Calculated properties

According to LAK, the tungsten aluminum boride WAlB (Cmcm, No. 63) (r2SCAN-relaxed structure, c < a < b) has a G/A (ballistic) across (001) of 0.309 ×10¹⁵ S/m², a G/A (ballistic) across (100) of 0.432 ×10¹⁵ S/m², a G/A (ballistic) across (010) of 0.192 ×10¹⁵ S/m², a G/A (ballistic) across (110) of 0.423 ×10¹⁵ S/m², a G/A (ballistic) across (101) of 0.373 ×10¹⁵ S/m² and a G/A (ballistic) across (011) of 0.304 ×10¹⁵ S/m². At the DFT-r2SCAN level, the calcium germanide CaGe (Cmcm, No. 63) (r2SCAN-relaxed structure, c < a < b) shows a G/A (ballistic) across (111) of 0.284 ×10¹⁵ S/m². According to DFT-PBEsol, the Y-Co-Ga compound Y2CoGa8 (P4/mmm, No. 123) (structure optimized with r2SCAN) has a G/A (ballistic) across (001) of 0.322 ×10¹⁵ S/m², a G/A (ballistic) across (100) of 0.589 ×10¹⁵ S/m², a G/A (ballistic) across (110) of 0.622 ×10¹⁵ S/m², a G/A (ballistic) across (101) of 0.570 ×10¹⁵ S/m² and a G/A (ballistic) across (111) of 0.605 ×10¹⁵ S/m². According to DFT-HSE06, the strontium silver germanide SrAg2Ge2 (I4/mmm, No. 139) (structure optimized with r2SCAN) has a G/A (ballistic) across (001) of 0.534 ×10¹⁵ S/m², a G/A (ballistic) across (100) of 0.423 ×10¹⁵ S/m², a G/A (ballistic) across (110) of 0.429 ×10¹⁵ S/m², a G/A (ballistic) across (101) of 0.443 ×10¹⁵ S/m² and a G/A (ballistic) across (111) of 0.434 ×10¹⁵ S/m². According to DFT-r2SCAN, C36 NbZn2 (P63/mmc) (r2SCAN structure) has a G/A (ballistic) across (0001) of 0.251 ×10¹⁵ S/m², a G/A (ballistic) across (10-10) of 0.237 ×10¹⁵ S/m², a G/A (ballistic) across (11-20) of 0.241 ×10¹⁵ S/m² and a G/A (ballistic) across (10-11) of 0.238 ×10¹⁵ S/m². According to r²SCAN with spin–orbit coupling, the Sr-Pd-Tl compound SrPdTl2 (Cmcm, No. 63) (r²SCAN geometry, a < c < b setting) has a G/A (ballistic) across (001) of 0.336 ×10¹⁵ S/m², a G/A (ballistic) across (100) of 0.485 ×10¹⁵ S/m², a G/A (ballistic) across (010) of 0.297 ×10¹⁵ S/m², a G/A (ballistic) across (110) of 0.462 ×10¹⁵ S/m², a G/A (ballistic) across (101) of 0.455 ×10¹⁵ S/m² and a G/A (ballistic) across (011) of 0.350 ×10¹⁵ S/m². According to DFT-HSE06, CsCl-type LuRh (structure optimized with r2SCAN) has a G/A (ballistic) across (001) of 0.443 ×10¹⁵ S/m², a G/A (ballistic) across (110) of 0.469 ×10¹⁵ S/m² and a G/A (ballistic) across (111) of 0.475 ×10¹⁵ S/m². At the DFT-HSE06 level, Heusler Cu2ZrAl (Fm-3m, No. 225) (remark: not checked against measurements) shows a G/A (ballistic) across (001) of 0.559 ×10¹⁵ S/m², a G/A (ballistic) across (110) of 0.599 ×10¹⁵ S/m², a G/A (ballistic) across (111) of 0.634 ×10¹⁵ S/m² and an orientation-averaged ballistic conductance per unit area of 0.602 ×10¹⁵ S/m². At the DFT-HSE06 level, the Pd-In compound Pd2In (Pnma, No. 62) (crystal structure from r2SCAN, cell edges b, a, c in order of increasing length) shows a G/A (ballistic) across (001) of 0.662 ×10¹⁵ S/m², a G/A (ballistic) across (100) of 0.433 ×10¹⁵ S/m², a G/A (ballistic) across (010) of 0.594 ×10¹⁵ S/m², a G/A (ballistic) across (110) of 0.548 ×10¹⁵ S/m², a G/A (ballistic) across (101) of 0.494 ×10¹⁵ S/m² and a G/A (ballistic) across (011) of 0.650 ×10¹⁵ S/m². According to DFT-PBEsol, Mg (Im-3m) (r2SCAN structure) (remark: the lattice has imaginary phonons at 295 K in one or more functionals) has a G/A (ballistic) across (001) of 0.874 ×10¹⁵ S/m², a G/A (ballistic) across (110) of 0.892 ×10¹⁵ S/m² and a G/A (ballistic) across (111) of 0.901 ×10¹⁵ S/m². According to r²SCAN with spin–orbit coupling, pyrite-type PtBi2 (Pa-3, No. 205) (structure optimized with r2SCAN) (remark: without dispersion, so weakly bound layers or chains may lie too far apart) has a G/A (ballistic) across (001) of 0.131 ×10¹⁵ S/m², a G/A (ballistic) across (110) of 0.127 ×10¹⁵ S/m² and a G/A (ballistic) across (111) of 0.127 ×10¹⁵ S/m². At the DFT-HSE06 level, the yttrium rhodium carbide YRh3C (Pm-3m, No. 221) (structure optimized with r2SCAN) shows a G/A (ballistic) across (001) of 0.108 ×10¹⁵ S/m², a G/A (ballistic) across (110) of 0.0948 ×10¹⁵ S/m² and a G/A (ballistic) across (111) of 0.0954 ×10¹⁵ S/m². At the DFT-PBEsol level, the nickel rhodium arsenide NiRhAs (P4/nmm, No. 129) (structure optimized with r2SCAN) shows a G/A (ballistic) across (001) of 0.217 ×10¹⁵ S/m², a G/A (ballistic) across (100) of 0.290 ×10¹⁵ S/m², a G/A (ballistic) across (110) of 0.263 ×10¹⁵ S/m², a G/A (ballistic) across (101) of 0.270 ×10¹⁵ S/m² and a G/A (ballistic) across (111) of 0.258 ×10¹⁵ S/m². At the LAK level, B2 CaTl (structure optimized with r2SCAN) shows a G/A (ballistic) across (001) of 0.528 ×10¹⁵ S/m², a G/A (ballistic) across (110) of 0.648 ×10¹⁵ S/m² and a G/A (ballistic) across (111) of 0.718 ×10¹⁵ S/m². According to LAK, the tungsten nickel boride W3NiB3 (Cmcm, No. 63) (relaxed using the r2SCAN functional, a the shortest axis and c the longest) has a G/A (ballistic) across (001) of 0.472 ×10¹⁵ S/m², a G/A (ballistic) across (100) of 0.471 ×10¹⁵ S/m², a G/A (ballistic) across (010) of 0.533 ×10¹⁵ S/m², a G/A (ballistic) across (110) of 0.485 ×10¹⁵ S/m², a G/A (ballistic) across (101) of 0.473 ×10¹⁵ S/m² and a G/A (ballistic) across (011) of 0.536 ×10¹⁵ S/m². According to DFT-PBEsol, the Ca-Pt-In compound CaPtIn2 (Cmcm, No. 63) (r²SCAN geometry, a < c < b setting) has a G/A (ballistic) across (111) of 0.495 ×10¹⁵ S/m².